Computed values

formula, space group, system, functional, result
In2BiSbTe4, C2/m, -, GGA-PBEsol, volume per atom 31.4 Å3/atom
GeSiO₄, "F4̄3m, no. 216", using the SnSiO₄ cell parameters, r²SCAN, calculated VBM–CBM gap 2.82 eV